Computed values

| formula | space group | system | method | longitudinal sound velocity v_l (polycrystalline) [km/s] | isotropic aggregate V_S [km/s] | elastic-constant Debye temperature T_D [K] | experimental value |
|---|---|---|---|---|---|---|---|
| Mg3ZnO4 | Pm-3m | -1% biaxial strain in the (001) plane | PBEsol | 8.528 | 5.044 | 789.9 | - |
| AlBP2 | P3m1, No. 156 | +0.5% biaxial strain in the (11-20) plane | PBEsol | 8.772 | 5.248 | 687.9 | - |
| rock salt PbSe | - | - | LDA | 3.455 | 1.922 | 210.6 | longitudinal speed of sound 3220 m/s (NaCl type), transverse speed of sound 1760 m/s, or 1.76 km/s (NaCl type), Debye temperature 138 K (cubic, single crystal) |
| CdTe | - | -1% biaxial strain in the (001) plane | PBEsol | 3.232 | 1.541 | 159.3 | unstrained CdTe (cubic, F-43m): Debye temperature 162 K (300 K); unstrained CdTe (zincblende, F-43m): longitudinal speed of sound 3.4 km/s (300 K), transverse speed of sound 1.7 km/s (300 K) |
| TaV3 | Fm-3m, No. 225 | - | PBEsol | 5.053 | 2.017 | 280.9 | - |
| rock-salt NaCl | Fm-3m | at 2 GPa | PET-OMAD-S (machine-learned potential) | 5.039 | 2.786 | 337.0 | NaCl (Fm-3m) at ambient pressure: Debye temperature 321 K (from elastic constants); NaCl (halite, Fm-3m) at ambient pressure: longitudinal speed of sound 4.51 km/s (298 K, isotropic average from elastic moduli), transverse speed of sound 2.628 km/s |
| TaGa3 | I4/mmm | on the lattice of TaAl3 | r²SCAN | 4.983 | 2.933 | 386.9 | - |
| TiSi2C3 | I-4m2, No. 119 | +3% biaxial strain in the (001) plane | PBEsol | 9.357 | 5.147 | 755.7 | - |